With rVV10, we obtain for a neutral F vacancy (site 1 of 2) in NbS2F2 [P-1] (30-atom cell, from the pure elements) a formation energy E$_{f}$ of 4.94 eV.
With HSE03, we obtain for the (010) Al$_{4}$GaP$_{2}$Sb$_{3}$ surface [Cm, No. 8] (8.3 Å thin film) a calculated band gap E$_{g}$ of 1.32 eV.
With GGA-PBEsol, we obtain for CuGa$_{2}$V [P4/mmm, No. 123] a density of states within about 0.4 eV of the Fermi energy of 0.437 states/eV per atom.
With OFR2, we obtain for a neutral W-on-Ta antisite (site 3 of 3) in Ta5WAl2C4 [P-3m1] (48-atom cell, from the pure elements) (remark: doubtful: it includes the strain energy of another functional's geometry) a formation energy E$_{f}$ of 1.88 eV.